{"compound": "Ca on 1-plane MgS on InP(110)", "method": "Our DFT code (LDA)", "electron barrier height [eV]": 0.125, "interfacial work of separation [J/m²]": 1.35}
{"compound": "Pt₃B (platinum boride)", "space_group": "C2/m, #12", "method": "DFT (r2SCAN)", "atomic volume [Å^3/atom]": 14}
{"compound": "intermetallic BaThIr₇", "space_group": "R3̄m, #166", "method": "DFT-PBE", "atomic volume [Å^3/atom]": 19}
{"compound": "Ca2AlNbO6", "space_group": "P21/c", "method": "DFT (r2SCAN)", "net magnetization [μB per atom]": 0.0}
{"compound": "crystal of CuScO₂ grown at anion share 0.45, copper share 1 and a temperature of 510 °C, with magnesium doping of 10^18 per cm³", "method": "HSE06 defect energies in mass-action equilibrium", "remark": "in holes, at the solubility limit", "log10 of the doping limit in cm⁻³": 17.44}
{"compound": "CdSc₂O₄ (cadmium scandium oxide)", "space_group": "Fd3̄m, #227", "method": "DFT (r2SCAN)", "E_form [eV atom⁻¹]": -3.1}
{"compound": "Na₂SnCl₆ (sodium hexachlorostannate)", "space_group": "R3, #146", "method": "r²SCAN+rVV10", "atomic volume [Å^3/atom]": 25}
{"compound": "4H-SiC, doped with 10^17.7 cm⁻³ Al, grown at 1300 °C with anion share 1 and 10^−3 bar of hydrogen, annealed at 1250 °C", "method": "HSE06 defect energies in mass action", "remark": "hydrogen from H2 or its compound with the anion, whichever gives it the lower chemical potential", "common logarithm of the number of holes per cubic centimeter": 16.84, "log10 of the solubility limit in cm⁻³": 18.82, "dopant supersaturation [eV]": -0.683}
{"compound": "TiOF₂ (titanium oxyfluoride)", "space_group": "C2, #5", "method": "r²SCAN+rVV10", "E_form [eV atom⁻¹]": -3.6}
{"compound": "H|Ge1Si2|H at +3% strain with 15×10¹² electrons per cm²", "method": "VASP (PBE, rigid bands)", "electric-field-induced change in E_g [meV]": 55, "gate voltage V_g [V]": 1.84, "capacitance-equivalent thickness (CET) [nm]": 1.72}
{"compound": "TiC/HfO₂ (2.1 nm)/SiO₂ (0.5 nm) gate stack with 3 vacancies in the oxygen plane, 4 vacancies in the contact plane and 3 N plus 1 O in the second plane", "method": "drift-diffusion with the PBEsol/HSE06 barrier", "gate threshold voltage [V]": -0.191, "sheet carrier concentration in the channel [10¹²/cm²]": 16.4}
{"compound": "InAlSiSe₄", "space_group": "I222, #23", "method": "DFT (r2SCAN)", "electronic part of the relative permittivity at the r²SCAN level": 5.67}
{"compound": "crystal of GaP with beryllium doping of 10^15.3 per cm³, thermally annealed at 550 °C following 600 °C growth at anion share 0.57 under hydrogen at 10^−1 bar", "method": "VASP (PBEsol)", "remark": "an upper limit", "log₁₀(compensating charge density/cm⁻³)": 12}
{"compound": "Ca₂PbF₈ (calcium lead fluoride)", "space_group": "C2/m, #12", "method": "hybrid DFT (HSE06)", "calculated energy band gap [eV]": 4.8}
{"compound": "20% GaP-alloyed GaAs:Be (N_Be = 10^19.05 cm⁻³, T_growth = 850 °C, anion share = 0.53)", "method": "Our DFT code (r²SCAN)", "common logarithm of the number of holes per cubic centimeter": 19.05, "log10 of the solubility limit in cm⁻³": 20.82, "dopant supersaturation [eV]": -0.760}
{"compound": "intermetallic ThBi₂", "space_group": "P4/nmm, #129", "method": "r²SCAN+rVV10", "net magnetization [μB per atom]": 0.0}
{"compound": "CsCl-type SmRh", "system": "(111) surface", "method": "DFT-PBE", "E_surf [J/m²]": 1.2}
{"compound": "intermetallic CaHfPd₂", "space_group": "P4/mmm, #123", "method": "DFT (r2SCAN)", "E_form [eV atom⁻¹]": -0.7}
{"compound": "Li₂PbF₆ (lithium hexafluoroplumbate)", "space_group": "P3̄1m, #162", "method": "r²SCAN+rVV10", "net magnetization [μB per atom]": 0.0}
{"compound": "CaPd6Sn", "space_group": "P63/mmc", "method": "DFT (r2SCAN)", "E_form [eV atom⁻¹]": -0.5}
{"compound": "CoB (cobalt monoboride)", "space_group": "Pnma, #62", "method": "DFT (r2SCAN)", "net magnetization [μB per atom]": 0.0}
{"compound": "NaSnBr3", "space_group": "R-3", "method": "r²SCAN+rVV10", "calculated lowest direct bandgap [eV]": 3.12}
{"compound": "CdTe doped to 10^17 atoms/cm³ with phosphorus and to 10^17.5 atoms/cm³ with sulfur (grown at 900 °C, anion share 0.1)", "method": "VASP (PBEsol with hybrid band edges)", "common logarithm of the number of holes per cubic centimeter": 16.79, "log₁₀(compensating charge density/cm⁻³)": 16.56, "dopant supersaturation [eV]": -0.757}
{"compound": "orthorhombic calcium zirconate", "space_group": "Pnma, #62", "method": "DFT (r2SCAN)", "E_form [eV atom⁻¹]": -3.6, "observed": "formation enthalpy -1766.9 kJ/mol (298 K)"}